PBE+D3(BJ) gives B₃InN₄ (Pmm2) a volume of 11.4 Å³ per atom.
PET-OMat-S (machine-learned potential) predicts that Al₅Cu₃ (Pmm2) (-2.25% uniaxial strain along [001]) has a volume of 14.2 Å³ per atom.
rigid-ion Morse (force field) gives ordered Zr₀.₂₅Ti₀.₇₅O₂ (P2) (-1.6% uniaxial strain along [001]) a volume of 10.9 Å³ per atom.
PET-OMat-S (machine-learned potential) gives Hf₂O₈TiZr (Cmmm) a volume of 12.3 Å³ per atom.